compound & symmetry & functional & result \\
\hline
Ta$_3$MoIr$_8$Co$_4$ & #8 & MACE-MPA-0 (machine-learned potential) & bulk modulus 313 GPa \\
BaCa$_2$Zn$_2$Ga$_2$ & #166 & r2SCAN & volume 27 Å³ per atom \\